Simulation summary

Compound, System, Theory, Remark, d_min(F-Ru) [angstrom], q_Bader(F solute) [e], "GB expansion along the plane normal, referenced to the clean GB [angstrom]"
hcp-Ru Σ7 (0001) twist GB with F at the boundary, "substitutional at Ru site, 2.26 solute atoms/nm²", r2SCAN, the solute changed the boundary's structure, 2.09, -0.72, -0.01